Calculated properties

compound	case	method	remark	infrared band strength per cell for out-of-plane polarisation [km/mol]
OH-terminated α-cristobalite SiO₂(101) with 4.9 single Si-OH groups per nm²	band of the bend of CH bonded to two C (mixed with the skeletal bend at C bonded to two C and Si; the 7th highest in wavenumber of 8 such; one mode per cell) at the reacting site after the step O-H* + SiPh(OMe)3 → O-SiPh(OMe)2* + MeOH, 1.6 nm² cell	r²SCAN+rVV10	not checked against measurements; the product may have lower forms	0.8